DFT results

[HSE] wurtzite AlN (space group P63mc), Ca on Al's site, charge -1: on-site force constant of Ca (softest direction) = 14.7 eV/Å², on-site force constant of Ca (intermediate direction) = 17.9 eV/Å², on-site force constant of Ca (stiffest direction) = 17.9 eV/Å²